First-principles data

## FrNb<sub>3</sub>O<sub>10</sub>Sr<sub>2</sub> [No. 123]
r²SCAN results
d<sub>NN</sub>(Nb–O): 1.76 angstrom
d<sub>NN</sub>(Sr–O): 2.62 angstrom
d<sub>NN</sub>(Fr–O): 3.25 angstrom

## Ti4Co7Ge6 [Im-3m]
r²SCAN results
d<sub>NN</sub>(Co–Ge): 2.37 angstrom
d<sub>NN</sub>(Ti–Co): 2.69 angstrom

## Cr<sub>2</sub>MnNSn [No. 123]
r²SCAN results
d<sub>NN</sub>(Mn–N): 2.03 angstrom
d<sub>NN</sub>(Cr–N): 2.07 angstrom
d<sub>NN</sub>(Cr–Sn): 2.90 angstrom

## CuPd<sub>4</sub>Sb<sub>2</sub>Sr [No. 166]
r²SCAN results
d<sub>NN</sub>(Pd–Cu): 2.49 angstrom
d<sub>NN</sub>(Pd–Sb): 2.62 angstrom
d<sub>NN</sub>(Sr–Pd): 3.32 angstrom

## Ba2BiTaO6 [C2/m]
r²SCAN results
d<sub>NN</sub>(Ta–O): 2.00 angstrom
d<sub>NN</sub>(Bi–O): 2.34 angstrom
d<sub>NN</sub>(Ba–O): 2.70 angstrom

## KNaPbCl6 [P-31c]
r2SCAN+rVV10 results
d<sub>NN</sub>(Pb–Cl): 2.55 angstrom
d<sub>NN</sub>(Na–Cl): 2.77 angstrom
d<sub>NN</sub>(K–Cl): 3.09 angstrom

## CoS<sub>2</sub> [No. 62]
r²SCAN results
d<sub>NN</sub>(Co–S): 2.19 angstrom
shortest S–S bond length: 2.20 angstrom

## MnNiRuZn [No. 99]
r²SCAN results
d<sub>NN</sub>(Ni–Zn): 2.48 angstrom
d<sub>NN</sub>(Mn–Ni): 2.52 angstrom
d<sub>NN</sub>(Mn–Ru): 2.53 angstrom

## C11H12O5 [Cc]
r2SCAN+rVV10 results
d<sub>NN</sub>(C–H): 1.08 angstrom
d<sub>NN</sub>(C–O): 1.21 angstrom
shortest C–C bond length: 1.33 angstrom

## AuCl<sub>8</sub>Cu<sub>2</sub>Na [No. 10]
r2SCAN+rVV10 results
d<sub>NN</sub>(Cu–Cl): 2.29 angstrom
d<sub>NN</sub>(Au–Cl): 2.32 angstrom
d<sub>NN</sub>(Na–Cl): 2.54 angstrom

## Ag<sub>2</sub>AlGeSe<sub>4</sub> [No. 82]
r2SCAN+rVV10 results
d<sub>NN</sub>(Al–Se): 2.40 angstrom
d<sub>NN</sub>(Ge–Se): 2.54 angstrom
d<sub>NN</sub>(Ag–Se): 2.62 angstrom

## CoLa<sub>2</sub>O<sub>8</sub>Ru [No. 2]
r2SCAN+U results
d<sub>NN</sub>(Ru–O): 1.77 angstrom
d<sub>NN</sub>(Co–O): 1.83 angstrom
d<sub>NN</sub>(La–O): 2.42 angstrom

## PaSe<sub>4</sub>Y [No. 12]
r2SCAN+rVV10 results
d<sub>NN</sub>(Pa–Se): 2.73 angstrom
d<sub>NN</sub>(Y–Se): 2.85 angstrom

## Au<sub>2</sub>P<sub>2</sub>Sn [No. 63]
r²SCAN results
shortest P–P bond length: 2.19 angstrom
d<sub>NN</sub>(Au–P): 2.33 angstrom
d<sub>NN</sub>(Au–Sn): 2.83 angstrom

## AgBr<sub>4</sub>CsTl<sub>2</sub> [No. 63]
r2SCAN+rVV10 results
d<sub>NN</sub>(Ag–Br): 2.69 angstrom
d<sub>NN</sub>(Tl–Br): 3.20 angstrom
d<sub>NN</sub>(Cs–Br): 3.60 angstrom

## ordered Cs<sub>1.5</sub>K<sub>0.5</sub>NaAs [No. 156]
r2SCAN+rVV10 results
d<sub>NN</sub>(Na–As): 3.11 angstrom
d<sub>NN</sub>(K–Na): 3.53 angstrom
d<sub>NN</sub>(Cs–Na): 3.65 angstrom
d<sub>NN</sub>(Cs–As): 3.66 angstrom

## Mg30ZnSnO32 [P4/mmm]
r²SCAN results
d<sub>NN</sub>(Zn–O): 1.95 angstrom
d<sub>NN</sub>(Mg–O): 1.96 angstrom
d<sub>NN</sub>(Sn–O): 2.29 angstrom

## NaNpTe<sub>4</sub>Tl<sub>2</sub> [No. 10]
r2SCAN+rVV10 results
d<sub>NN</sub>(Np–Te): 3.08 angstrom
d<sub>NN</sub>(Tl–Te): 3.17 angstrom
d<sub>NN</sub>(Na–Te): 3.21 angstrom

## Ta5Ge [Cmmm]
r²SCAN results
shortest Ta–Ta bond length: 2.79 angstrom
d<sub>NN</sub>(Ta–Ge): 2.82 angstrom

## Ca3Mg2Ga4 [C2/m]
r²SCAN results
shortest Ga–Ga bond length: 2.59 angstrom
d<sub>NN</sub>(Mg–Ga): 2.71 angstrom
d<sub>NN</sub>(Ca–Ga): 3.09 angstrom

## CsLiZnPo2 [I-4m2]
r2SCAN+rVV10 results
d<sub>NN</sub>(Li–Po): 2.81 angstrom
d<sub>NN</sub>(Zn–Po): 2.81 angstrom
d<sub>NN</sub>(Cs–Po): 3.96 angstrom

## Y12Ni6Si [Im-3]
r²SCAN results
shortest Ni–Ni bond length: 2.36 angstrom
d<sub>NN</sub>(Y–Ni): 2.65 angstrom
d<sub>NN</sub>(Y–Si): 3.43 angstrom

## Cl<sub>9</sub>Cr<sub>2</sub>Cs<sub>3</sub>Sr [No. 5]
r2SCAN+U+rVV10 results
d<sub>NN</sub>(Cr–Cl): 2.39 angstrom
d<sub>NN</sub>(Sr–Cl): 2.77 angstrom
d<sub>NN</sub>(Cs–Cl): 3.52 angstrom

## Ba6AuP [P-31c]
r²SCAN results
d<sub>NN</sub>(Ba–P): 3.19 angstrom
d<sub>NN</sub>(Ba–Au): 3.32 angstrom